First-principles data

| Crystal | Symmetry | Case | Theory | Net spin on all the Ge atoms [electrons] | Net spin on all the O atoms [electrons] | Net spin on all the Zn atoms [electrons] |
|---|---|---|---|---|---|---|
| rutile GeO2 | P42/mnm | Zn on Ge's site, charge -1, spin 1/2, about D2h symmetry | r²SCAN on HSE06 geometries | -0.02 | 0.83 | 0.19 |